DFT results

We ran r²SCAN+rVV10 on MgGaSiAs₃ (Cc, No. 9) and found that its cell volume per atom is 23 Å3/atom.
We ran DFT (r2SCAN) on the (1 0 2̄) facet of K₃Pb₅ThF₁₇ (P1, No. 1) and found that its specific surface energy is 0.4 J m-2.
When LuNi₂Cd (Fm3̄m, No. 225) is calculated with DFT (r2SCAN), the total magnetic moment per atom is 0.0 μB/atom.
Experimentally, SiTe2 (CdI2 type, P-3m1) has a density of 4.39 g/cm³ (pycnometry). We ran optB86b-vdW on 1T-SiTe₂ (P3̄m1, No. 164) and found that its density ρ is 5.68 g/cm³, its ΔE vs. competing phases is 73 meV/atom and its DOS at EF is 0.56 per eV per atom.
When the (0 3 1) facet of AlGe₂Si₂As (Imm2, No. 44) is calculated with DFT (r2SCAN) (remark: may be polar), the specific surface energy is 1.3 J m-2.
When Au₂HgZn₂ (I4/mmm, No. 139) is calculated with r²SCAN+rVV10, the cell volume per atom is 17 Å3/atom.
We ran hybrid DFT (HSE06) on Zn₄OS₃ (P4̄3m, No. 215) and found that its computed Eg (direct) is 2.29 eV.
We ran strained cells' levels (r²SCAN, without spin-orbit coupling) on FeInGa₂ (P2₁/c, No. 14) (temperature: 300, bands: hse06, carriers: holes, doping: 19) and found that its hole deformation potential is 0.7 eV.
We ran r²SCAN+rVV10 on Cu₆HfTaTe₇I (Cm, No. 8) and found that its elastic shear modulus is 23 GPa and its Young's modulus of elasticity is 56 GPa.
When Sb₄Te₃ (P3̄m1, No. 164) is calculated with r²SCAN+rVV10, the ΔEf is -0.1 eV/atom.
When TaMnCo₆ (Fm3̄m, No. 225) is calculated with DFT (r2SCAN), the bulk modulus B is 192 GPa.
When Ba₃SrNiO₅ (P4/nmm, No. 129) is calculated with r²SCAN+U, the elastic shear modulus is 25 GPa and the Young's modulus of elasticity is 68 GPa.
We ran Boltzmann equation in PET-MAD, on a structure that the potential relaxed and DFT didn't on YSi₅O (R3̄m, No. 166) (temperature: 300) and found that its wave-like tunneling fraction of κL at room temperature from the Boltzmann transport equation with a machine learning potential is 1.27 %, its proportion of heat-carrying phonon scattering due to 4-phonon interactions at room temperature (Peierls-Boltzmann equation, machine-learning force field) is 5.1 %, its MFP below which phonons contribute 50% of κ_lat at room temperature (ML potential, BTE) is 38.5 nm, its lattice thermal conductivity along the a axis at room temperature from the Boltzmann transport equation with a machine learning interatomic potential is 26.45 W/m·K, its lattice thermal conductivity along the b axis at room temperature from the Boltzmann transport equation with a machine-learning potential is 26.45 W/m·K and its c-axis lattice thermal conductivity at room temperature from the Boltzmann transport equation with a machine-learned potential is 7.82 W/m·K.
We ran DFT (r2SCAN) on ZrNiGe (P6̄2m, No. 189) and found that its phonon mean free path at which the normalized cumulative κL reaches 0.5 (BTE with r2SCAN, T = 300 K) is 15.1 nm, its four-phonon scattering fraction for heat-carrying modes at room temperature from the Boltzmann transport equation with r2SCAN is 7.0 % and its r2SCAN isotope effect P = (κ_pure − κ_nat)/κ_nat on the lattice thermal conductivity at room temperature is 4.2 %.
When PF₃ (R3m, No. 160) is calculated with the Bethe-Salpeter equation for an X-ray absorption spectrum (on r²SCAN's bands), the BSE absorption cross-section at the first P K-edge peak is 1.29 Mb.
We ran Boltzmann equation in PET-OMat, on a structure that the potential relaxed and DFT didn't on TiVO4 (C2/m) (temperature: 300) and found that its wave-like tunneling fraction of κL at room temperature from the Boltzmann transport equation with a machine learning potential is 14.89 %, its proportion of heat-carrying phonon scattering due to 4-phonon interactions at room temperature (Peierls-Boltzmann equation, machine-learning force field) is 10.1 %, its MFP below which phonons contribute 50% of κ_lat at room temperature (ML potential, BTE) is 20.3 nm, its lattice thermal conductivity along the a axis at room temperature from the Boltzmann transport equation with a machine learning interatomic potential is 2.81 W/m·K, its lattice thermal conductivity along the b axis at room temperature from the Boltzmann transport equation with a machine-learning potential is 6.56 W/m·K and its c-axis lattice thermal conductivity at room temperature from the Boltzmann transport equation with a machine-learned potential is 2.60 W/m·K.
We ran r²SCAN+rVV10 on the (1 0 0) facet of HfSn₂Se₄ (Pbam, No. 55) and found that its specific surface energy is 0.2 J m-2.
We ran HSE06+D3 on BiGeSe3 (R-3) and found that its computed energy band gap is 0.7 eV.
When Sc15Sb17S48 (P1) is calculated with DFT (r2SCAN), the elastic shear modulus is 29 GPa and the Young's modulus of elasticity is 73 GPa.
We ran DFT (r2SCAN) on Fe₄NiRh (P3m1, No. 156) and found that its site magnetic moment (max.) is 3.17 μB, its magnetization is 2.18 T, its absolute spin polarisation at the Fermi level is 70 % and its magnetic energy difference ΔE = E_other − EFM (lowest-energy other order) is 105 meV per magnetic atom.
When PdGeS (P213) (temperature: 600, bands: hse06, carriers: holes, doping: 19) is calculated with r²SCAN's bands fitted to HSE06's (with spin-orbit coupling), the input bandgap (HSE06+SOC) is 0.54 eV.
When Ag₃Au₃Ge₁₀P₁₂ (C2, No. 5) is calculated with AMSET without the carriers' screening of phonons (r²SCAN's bands fitted to HSE06's, with spin-orbit coupling), the relative contribution of polar optical phonons to electron scattering in the pure crystal at 900 K is 92 %, the n-type power factor anisotropy at 900 K (AMSET, best-axis peak over worst-axis value at the same doping) is 1.0, the maximum n-type power factor along the best axis at 900 K (AMSET) is 64.0 μW/(cm K²), the electrical conductivity at an electron concentration of 10¹⁹ cm⁻³ and 900 K (AMSET) is 251 S/cm and the AMSET-calculated mobility at 900 K for an electron concentration of 10¹⁹ cm⁻³ is 156 cm²/(V s).
We ran hybrid DFT (HSE06) on Hf₄TeO₁₁ (P1̄, No. 2) and found that its total magnetic moment per atom is 0.0 μB/atom.
We ran r²SCAN+U on NaFePtO₄ (P2₁/c, No. 14) and found that its ΔEf is -1.4 eV/atom.